DFT results

With DFT-HSE06, we obtain for the Zr interstitial in elemental silicon-I (charge +1, spin 3/2, about Td symmetry, nucleus: Si with 4 Si at 2.35 to 2.36 Å, 8.06 Å from the atom with the most spin, mean of 24 alike) (remark: the isotropic part lacks core polarization) an eigenvalue of A(²⁹Si) closest to zero of -1.99 MHz, an intermediate-magnitude principal value of the ²⁹Si hyperfine tensor of -2.02 MHz and a ²⁹Si HF tensor principal value Aii (largest in magnitude) of -2.21 MHz.
With DFT-HSE06, we obtain for interstitial C in 4H-carborundum (P63mc, #186) (4H polytype, charge -1, spin 1/2, about Cs symmetry, nucleus: Si with 4 C at 1.78 to 1.90 Å, 2.53 Å from the atom with the most spin, mean of 2 alike) (remark: the isotropic part lacks core polarization) an eigenvalue of A(²⁹Si) closest to zero of -97.3 MHz, an intermediate-magnitude principal value of the ²⁹Si hyperfine tensor of -98.3 MHz and a ²⁹Si HF tensor principal value Aii (largest in magnitude) of -120 MHz.
Calculations on N incorporated on the O sublattice neighboring B incorporated on the Si sublattice in alpha-quartz silicon(IV) oxide (charge -1, spin 1/2, about C1 symmetry, nucleus: Si with 3 O at 1.63 Å and 1 N at 1.69 Å, 1.69 Å from the atom with the most spin) with DFT-HSE06 (remark: the isotropic part lacks core polarization) yield an eigenvalue of A(²⁹Si) closest to zero of 41.2 MHz, an intermediate-magnitude principal value of the ²⁹Si hyperfine tensor of 46.1 MHz and a ²⁹Si HF tensor principal value Aii (largest in magnitude) of 48.9 MHz.
With DFT-HSE06, we obtain for C incorporated on the Si sublattice neighboring C incorporated on the N sublattice in beta-trisilicon tetranitride (P63/m, #176) (charge 0, spin 1/2, on the N site with 3 Si at a mean 1.73 Å, about Cs symmetry, nucleus: Si with 3 N at 1.72 to 1.75 Å and 1 C at 1.86 Å, 1.86 Å from the atom with the most spin) (remark: the isotropic part lacks core polarization) an eigenvalue of A(²⁹Si) closest to zero of 37.7 MHz, an intermediate-magnitude principal value of the ²⁹Si hyperfine tensor of 41.6 MHz and a ²⁹Si HF tensor principal value Aii (largest in magnitude) of 44.0 MHz.